formula; symmetry; case; theory; electron affinity χ [eV]
Be2CdZnTe3Se; Cm; (010) facet, 10.3 Å thick; HSE06@PBE; 3.20